[PW91] Eu4SeS3 (Pm-3m) (remark: doubtful: it includes the strain energy of another functional's geometry): EuS–EuSe mixing energy (Fm-3m endmembers as reference) = 13.72 meV/atom